## InAl2P2Sb (space group Cm), [100] axis strained uniaxially by +1.2%
r²SCAN results
lowest optical phonon at the zone centre (negative if imaginary): 72.68 cm⁻¹
mean lattice thermal conductivity at 300 K: 22.22 W/(m K)
mean lattice thermal conductivity at 300 K with a single isotope of each element: 22.39 W/(m K)

## ordered Sc0.5In0.25Ga0.25N (space group Amm2), [100] axis strained uniaxially by -1.2%
PBEsol on HSE06 bands + spin-orbit coupling results
electron mobility at 300 K (mean over directions): 672.0 cm²/(V s)
electron mobility at 300 K (along the stress): 662.5 cm²/(V s)
electron mobility at 300 K (across the stress, on average): 676.8 cm²/(V s)
hole mobility at 300 K (mean over directions): 52.37 cm²/(V s)
hole mobility at 300 K (along the stress): 74.71 cm²/(V s)
hole mobility at 300 K (across the stress, on average): 41.20 cm²/(V s)

## Cu2ZnSnSeTe3 (space group Cm)
PET-OMat-S (machine-learned potential) results
formation energy: -0.3 eV/atom

## ordered Mg0.5Zn0.5SiAs2 (space group I-4)
GGA-PBEsol results
remark: doubtful
mean electronic relative permittivity: 11.75
long-wavelength refractive index (mean over directions): 3.427

## BaSr2Te3 (space group P-3m1)
PET-OMat-S (machine-learned potential) results
volume: 40 Å³/atom

## Fe3Ge (space group Fm-3m)
HSE results
remark: doubtful: the run may have ended in a false, metastable or unconverged electronic or spin state; without LO-TO splitting
highest zone-center phonon: 300 cm-1

## rock-salt ZrC
MS-B86bl results
formation energy: -0.9 eV/atom
measured: formation enthalpy -201.1 kJ/mol (298 K)

## Na2ZnSiSe2S2 (space group C2)
MACE-MPA-0 (machine-learned potential) results
lowest optical phonon at the zone centre (negative if imaginary): 63.95 cm⁻¹

## Sr2AlVO6 (space group Fm-3m)
r²SCAN results
formation energy: -3.2 eV/atom

## Ga4AlBN2As4 (space group Cm)
PET-OMat-S (machine-learned potential) results
longitudinal speed of sound in a polycrystal: 5.417 km/s
transverse speed of sound in a polycrystal: 3.047 km/s
elastic Debye temperature: 386.4 K

## Mg3ZnGe2O8 (space group R-3m)
PET-OMAD-S (machine-learned potential) results
shear modulus (Hill average): 92.37 GPa
Young's modulus (Hill average): 234.8 GPa
elastic constant C11: 303.0 GPa
elastic constant C12: 114.2 GPa
elastic constant C13: 100.9 GPa
elastic constant C33: 301.5 GPa

## Li2CdSiTe4 (space group I-42m)
r²SCAN results
lowest optical phonon at the zone centre (negative if imaginary): 43.11 cm⁻¹

## AuSnSb2 (space group Cmmm), external pressure of 0.5 GPa
HSE results
mean Fermi velocity: 9.927 10⁵ m/s

## ordered PtNiGe0.5Si0.5 (space group P4mm)
r²SCAN results
volume: 13 Å³/atom

## Pd5Ag (space group P4/mmm)
HSE results
density of states within about 0.2 eV of the Fermi level: 1.036 states/eV per atom

## BaCu3O4 (space group Cmmm), biaxially strained by +2% in the (010) plane
BEEF-vdW results
magnetic moment: 0.1 μB/atom